* gallium zinc oxide (amorphous, 5 Ga per 1 Zn), Ga atom (bonded to 4 O at 1.83 to 1.90 Å) (the higher in coupling of 2 such), defect-free, quenched sample 3: HSE06 on r2SCAN geometries (remark: such values missed their lab check; a learned potential made the glass) C_Q (e²qQ/h) of ⁷¹Ga 19.6 MHz